DFT results

formula & symmetry & system & method & remark & direct MPE hole capture cross section at 300 K (initial charge -1) [cm²] \\
\hline
diamond cubic silicon & Fd-3m & boron-nitrogen pair (BSi–NSi), total spin moment of 0 μB in the 0 charge state and 1 μB in the -1 charge state & r2SCAN + one-dimensional multiphonon theory with HSE06 coupling & from an extrapolated curve; other routes probably dominate; such values missed their lab check badly, and real capture can be far faster & 7.3e-22 \\